Q: What does ωB97M-V//ωB97X-D3(BJ) give for gaseous MoSF3 (name: trifluorosulfidomolybdenum)?
A: The energy of the relaxed cation relative to the cation at the neutral geometry is -0.45 eV and the anion relaxation energy (E$_{relaxed}$ − E$_{neutral}$ geometry) is -0.56 eV.

Task: estimate the rev-vdW-DF2 result for decomposition of adsorbed Al(CH$_3$)$_3$ to adsorbed Al(CH$_3$)$_2$ and adsorbed CH$_3$ on Al/Co-terminated CoAl(110) (remark: this method puts whole depositions too far uphill).
Answer: energy of reaction with all species adsorbed separately -0.59 eV

Task: estimate the rev-vdW-DF2//r2SCAN+rVV10 result for the reaction C4H9* + H2O → C4H10 + OH* at a full inhibitor layer of butanethiol (bound by BuSH → C4H9* + S* + ½ H2; 2.7 per nm²) on pristine W(110) (1.48 nm² cell) (remark: r2SCAN+rVV10 missed its lab check on layers' densities and losses; includes a rearrangement of the surface).
Answer: activation barrier from the adsorbed state 0.84 eV

Q: What does PBEsol on r2SCAN geometries give for an excess Na atom in borophosphosilicate glass with B/Si = 3/14 and P/Si = 2/14 (charge +1, Fermi level at mid-gap, mean over cells' lowest sites) (remark: not checked against measurements; the glass is a bond-switching model)?
A: The insertion energy relative to bulk Na is -2.19 eV and the solution energy relative to a free Na atom is -3.34 eV.

Q: What does r2SCAN give for the interstitial-interstitial C–N complex in iridium (Ir) (Fm$\bar{3}$m) (108-site supercell) (remark: not checked against measurements; may not be converged with the cell's size)?
A: The maximum binding energy among the configurations examined (attraction positive) is 0.053 eV.

Task: estimate the RPBE + defect scattering theory result for substitutional F (F_Mo) in the off-centre configuration in AlMo$_3$ (Pm$\bar{3}$n) (remark: not checked against measurements).
Answer: residual resistivity increase per at.% of defects, dilute limit 51.9 μΩ cm per at.%

Task: estimate the RPBE//rev-vdW-DF2 result for the elementary step Al(CH3)Cl2* + * → AlCl2* + CH3* on Mo(321).
Answer: forward barrier E$_a$,fwd, referenced to the adsorbed reactant 0.37 eV and E$_{TS}$ − E(gas-phase reactant) -1.45 eV

Task: estimate the rev-vdW-DF2//r2SCAN+rVV10 result for the reaction Ru(EtCp)2 → C14H17Ru* + H* (by C-H scission; Ru(EtCp)2 = bis(ethylcyclopentadienyl)ruthenium) at a full inhibitor layer of benzotriazole (bound by benzotriazole → C6H4N3* + ½ H2; 4.7 per nm²), less one molecule per cell, on pristine Cu(111) (1.48 nm² cell) (remark: not checked against measurements; the inhibitors move aside, over an unknown barrier).
Answer: TS energy relative to separated reactants 2.23 eV, activation barrier from the adsorbed state 2.78 eV, change in transition-state energy due to the inhibitor (inhibited − uninhibited, most favorable site on each) 1.89 eV and energy change of reaction from isolated reactants to adsorbed products 1.75 eV

Task: estimate the LAK on r2SCAN geometries result for an O atom (bonded to 2 In and 2 Zn; 3.94 Å from the defect) at interstitial H (charge +1; as a hydroxyl; nearest metals Zn at 2.3 Å, In at 2.6 Å, Ga at 2.6 Å, Zn at 2.7 Å and In at 3.0 Å) in a-InGaZnO$_4$ (cooling rate 270 K/ps) (remark: such values missed their lab check; a learned potential made the glass).
Answer: C_Q(¹⁷O) -1.53 MHz

Q: What does PBEsol + Boltzmann transport with a constant mean free path give for thallium monosulfide (TlS) (R$\bar{3}$m) (r2SCAN structure) (remark: not checked against measurements; without dispersion, so weakly bound layers or chains may lie too far apart; it has a gap, or nearly one, in some functional, so may be no metal)?
A: The transverse ordinary magnetoresistance Δρ/ρ$_0$ (three-axis mean, B × mean free path = 100 T·nm) is 1.9 %, the transverse ordinary magnetoresistance Δρ/ρ$_0$ (three-axis mean, B × mean free path = 1000 T·nm) is 120 %, the ordinary (orbital) longitudinal magnetoresistance averaged over three axes at a field–mean-free-path product of 100 T nm is 0.45 % and the ordinary (orbital) longitudinal magnetoresistance averaged over three axes at a field–mean-free-path product of 1000 T nm is 11 %.

Q: What does rev-vdW-DF2//r2SCAN+rVV10 give for trichloro(cyclopentadienyl)hafnium adsorbed on a full inhibitor layer of aniline (bound by aniline → C6H6N* + ½ H2; 1.9 per nm²) on bare Ru(0001) (1.57 nm² cell) (remark: not checked against measurements)?
A: The molecular adsorption energy (negative if bound) is -2.15 eV.

Q: What does RPBE//PBE0-D3(BJ) give for the gas-phase reaction Al(C2H5)2Cp → AlH(C2H5)Cp + C2H4 (remark: the same calculation in ωB97M-V missed its lab check)?
A: The ΔH$_r$(T = 298 K) is 87.5 kJ mol⁻¹.

Q: What does ωB97X-D3(BJ) give for the gas-phase abstraction Cu(iPr-amd) + CH3 → Cu(CH3CH(CH3)NC(CH2)NCH(CH3)CH3) + CH4 (iPr-amd: N,N'-diisopropylacetamidinate)?
A: The reacting C-H bond length in reactant 1 is 1.10 angstrom, the C-H Mayer BO (reacting bond, reactant 1) is 0.94, the atomic charge of Cu in the first reactant from Hirshfeld population analysis is 0.36 e and the q$_{Hirshfeld}$(C) at the reaction site in the first reactant is -0.11 e.

Q: What does rev-vdW-DF2 give for the H-loss step CH$_3$NH$_2$* → CH$_3$NH* + H* on the ScSi(010) slab (Sc/Si-terminated, bulk cell edges c < a < b) (remark: this method missed its lab check; the program warned about an electronic state)?
A: The forward barrier E$_a$,fwd, referenced to the adsorbed reactant is 0.99 eV.

Task: estimate the transition-state theory on r2SCAN+rVV10 (no better than guessing on published processes) result for the initial uptake of bis(cyclopentadienyl)ruthenium after the inhibitor (dimethylamino)trimethylsilane (100 Pa; a layer with a one-molecule gap in each cell wherever it stays) on clean Ru(0001) vs. amorphous SiO$_2$ with 4.1 OH/nm² (precursor at 10 Pa) (remark: this method missed its lab check on sticking probabilities; first steps on ideal surfaces, not a film's selectivity; one patch of a glass that a learned potential made; the slab has a lower form; this approach missed its lab check on selectivity; uptake on Ru(0001) may be too high; uptake on SiO2 may be too high).
Answer: log10(R_Ru(0001)/R_SiO$_2$) for uptake at 150 °C 23.6 and log10(R_Ru(0001)/R_SiO$_2$) for uptake at 250 °C 19.8

Q: What does r2SCAN+rVV10 give for polar orthorhombic ZrO$_2$ (space group 29) with cation-site Ba at 9.38% and compensating O vacancies on 4.69% of the O sublattice (stress-free, one quasi-random Zr29Ba3O61 cell) (remark: not checked against measurements; the polar phase is strongly distorted)?
A: The direction-averaged optical permittivity is 4.91.

Q: What does r2SCAN give for 1.0×10²¹ cm⁻³ P-doped SiC (polytype 4H, P63mc, Si-site dopant fraction 2.08%) (periodic array of neutral dopants, site beside 4 C (quasi-cubic), at the undoped r2SCAN lattice, site symmetry 3m, no spin-orbit coupling) (remark: the same calculation in HSE06 missed its lab check; another form is close in energy, and other methods may prefer it)?
A: The cc component of the optical mass tensor for undoped host bands rigidly filled to the same electron density is 0.613 m_0 and the m*$_{opt}$ ⊥ c (undoped host, rigid bands, same n) is 0.374 m_0.

Task: estimate the r2SCAN+rVV10 result for the reaction Zr-O + NH3 → Zr-NH2 + H-O of one molecule with one Zr-O bond in amorphous ZrO2 (at one 2.05 Å bond picked as typical, with the attacked Zr bonded to 7 O, and the leaving O to 3 Zr at angles of 98° and 140° to the bond) (remark: barely checked against measurements; a learned potential made the glass; other bonds change too; probably about 0.2 eV too low, to judge by coupled cluster on molecules; the search is unsure in glasses with a metal; the attacked bond doesn't fully break; includes a lasting rearrangement of the glass).
Answer: TS energy (relative to the isolated molecule and bare glass) 2.44 eV

Q: What does transition-state theory on HSE06-D3(BJ)//r2SCAN+rVV10 with a ωB97M-V cluster correction give for the etch step (*O)3Si(OCH3) + HF(g) → (*O)2SiF(OCH3) + *OH (HF breaking the Si-O back bond) on (101) surface of α-cristobalite SiO$_2$ with a single-silanol density of 4.9 nm⁻² (1.63 nm² cell) (remark: r2SCAN+rVV10 missed its lab check on barriers)?
A: The decadic logarithm of the barrier-crossing frequency per vacant site in s⁻¹ from the gas at 1 Torr and 250 °C is -7.1, the decadic logarithm of the barrier-crossing frequency per vacant site in s⁻¹ from the gas at 1 Torr and 600 °C is -3.3, the decadic logarithm of the barrier-crossing rate constant in s⁻¹ from the adsorbed state at 25 °C is -14.6, the decadic logarithm of the barrier-crossing rate constant in s⁻¹ from the adsorbed state at 250 °C is -2.9 and the decadic logarithm of the barrier-crossing rate constant in s⁻¹ from the adsorbed state at 600 °C is 3.3.

Task: estimate the RPBE result for pseudomorphic Co on clean TiC(100) (remark: the same calculation in r2SCAN+rVV10 missed its lab check on wetting).
Answer: differential formation energy per atom of monolayer 1, unstrained bulk metal reference (wetting if negative) 1.17 eV, incremental formation energy per atom of layer 2 vs. unstrained bulk metal -0.48 eV, incremental formation energy per atom of layer 3 vs. unstrained bulk metal 0.28 eV, energy per unit area to cover the bare substrate with one monolayer taken from the bulk metal 2.00 J/m2 and average energy per atom to desorb the whole first monolayer as free atoms 3.18 eV

Task: estimate the HSE06 ΔSCF on r2SCAN geometries result for a Ga atom (neighbours O at 1.82, 1.83 and 1.89 Å; H at 1.72 Å; nearest metal Ga at 3.03 Å; 1.72 Å from the defect) at an O vacancy holding one H (charge +1; as H on metal; the missing O was bonded to 1 Ga and 2 Zn; nearest metals Ga at 1.9 Å, Zn at 2.0 Å, Zn at 2.3 Å, In at 3.0 Å and Ga at 3.4 Å) in amorphous In-Ga-Zn-O (In:Ga:Zn = 5:1:3) (remark: not checked against measurements; a learned potential made the glass; without the cell's charged background, about 0.2 eV higher per unit of positive charge).
Answer: Ga 2p XPS binding energy shift vs. the mean over Ga atoms in the defect-free film 0.76 eV

Task: estimate the RPBE result for Mn_4/NH-TiN(111) (full NH layer on the next N sites) (unreacted with the surface) (remark: the same calculation in r2SCAN+rVV10 missed its lab check; rests on an intact structure that is metastable against reacting with the surface; an idealized termination).
Answer: energy of the heaped or upright form less the flat-lying form -0.61 eV

Task: estimate the RPBE result for a tantalum vacancy in tantalum disilicide (TaSi$_2$) (P6$_2$22) (remark: the same calculation in r2SCAN missed its lab check on diffusion in compounds).
Answer: effective defect formation energy in the stoichiometric compound at 300 °C 1.77 eV

Task: estimate the PBEsol (partly with r2SCAN force constants) + T-matrix and Boltzmann transport result for gadolinium incorporated on the silicon sublattice in 3C-carborundum (F$\bar{4}$3m) (charge -1, no free-carrier scattering, 1e20 defects/cm³) (remark: the same calculation in r2SCAN missed its lab check on dopants that give free carriers; from a small supercell, whose images affect the defect strongly).
Answer: average phonon-defect scattering rate at 2 THz due to the mass difference only 2.4 ns⁻¹, average phonon-defect scattering rate at 3 THz due to the mass difference only 27 ns⁻¹, average phonon-defect scattering rate at 4 THz due to the mass difference only 380 ns⁻¹, average phonon-defect scattering rate at 6 THz due to the mass difference only 140 ns⁻¹, average phonon-defect scattering rate at 8 THz due to the mass difference only 68 ns⁻¹ and average phonon-defect scattering rate at 12 THz due to the mass difference only 66 ns⁻¹

Task: estimate the PBEsol result for Pca2_1 ZrO$_2$:(La,Al) with 3.12% La and 3.12% Al on the cation sublattice and 1.56% charge-compensating V_O on the O sublattice (stress-free, one quasi-random Zr30LaAlO63 cell, uniform polarization reversal with oxygen crossing the cation planes, through Pbcm) (remark: not checked against measurements).
Answer: energy barrier to polarisation reversal, ΔE$_b$ 124.0 meV per formula unit, E$_{reversed}$ − E$_{initial}$ (dopants fixed in place) -0.6 meV per formula unit and spontaneous polarisation along c, taken as half the switched charge 66.9 μC/cm²

Task: estimate the r2SCAN result for the oxygen self-interstitial in wurtzite zinc(II) oxide (charge 0, C1 but nearly Cs symmetry, local vibrational mode: the 3rd highest of 4, an asymmetric Zn-O-Zn stretch) (remark: its lab check passed, but had no case like this; may lie within the host's longitudinal optical band).
Answer: mode frequency (harmonic) 597 1/cm

Q: What does LC-ωPBE-D3(BJ)/SMD//B3LYP-D4 give for the aqueous cleavage of the Sc-O bond of ScF2(H2O)-OSc(OH)2(H2O) (a cluster model of Sc2O3) by F⁻ (3 further explicit waters, etchant at 1 mol/L, a path on which the metal first binds the new group) (remark: this method missed its lab check; the change with temperature is unreliable; the metal has fewer neighbors than in many solids, so may react far more easily than its film; the metal may hold too few waters; ωB97M-V's barriers on metals are below measured ones; forms with a further bridge, which can be much lower, were left out)?
A: The decadic logarithm of the Eyring–Polanyi rate per bond in s⁻¹ at 80 °C with etchant at 1 mol dm⁻³ is 5.2.

Q: What does r2SCAN give for interstitial H in amorphous Ga2O3 (180-atom sample no. 4) (remark: a learned potential made the glass; the activation energy is too high, to judge by measurements)?
A: The percolation threshold energy for long-range hopping above the most stable site, charge state +1 is 1.22 eV.

Q: What does ωB97M-V//ωB97X-D3(BJ) give for electron-impact polar dissociation of BaBr gas to Br⁻ + Ba⁺ (remark: not checked against measurements)?
A: The thermochemical threshold at 0 K is 5.88 eV.

Q: What does ωB97X-D3(BJ) give for gaseous SiH2(AsH3)⁺ (doublet, rearranged, cation of: (arsine)dihydridosilicon)?
A: The smallest Si–H separation is 1.469 angstrom and the distance between Si and As is 2.400 angstrom.

Q: What does DD-PBE0 on HSE06 geometries give for yttrium at a substitutional site in elemental silicon-I (charge 0, spin 1/2, about C1 symmetry, nucleus: Si with 4 Si at 2.35 to 2.36 Å, 5.32 Å from the atom with the most spin) (remark: sensitive to the k-mesh; the isotropic part lacks core polarization)?
A: The ²⁹Si Fermi contact term is -26.6 MHz and the anisotropic ²⁹Si hyperfine constant b (A∥ = a + 2b) is -3.10 MHz.

Task: estimate the HSE06 on r2SCAN geometries result for an In atom (bonded to 5 O; 3.69 Å from the defect) at an O vacancy holding one H (charge +1; as H on metal; the missing O was bonded to 3 In; nearest metals In at 2.3 Å, In at 2.7 Å, In at 2.8 Å, In at 2.8 Å and In at 3.6 Å) in amorphous In2O3 (remark: such values missed their lab check, which had only other elements; a learned potential made the glass).
Answer: QCC C_Q for In-115 223 MHz